1. B2 NiAl in Pm-3m, -0.5% biaxial strain in the (001) plane: DFT-PBE electronic density of states near the Fermi level (within about 0.2 eV) 0.424 states/eV per atom, Fermi-surface average of v$_F$ 7.258 10⁵ m/s, strain energy 0.204 meV atom⁻¹, mean biaxial stress (tension positive) -0.510 GPa